Calculated properties

| crystal | symmetry | method | near-Fermi-level density of states (DOS, window half-width ≈ 0.2 eV) [states/eV per atom] |
|---|---|---|---|
| CaSn | Cmcm | revTPSS | 0.491 |
| ZrHfSi2 | P21/m | DFT-PBEsol | 0.239 |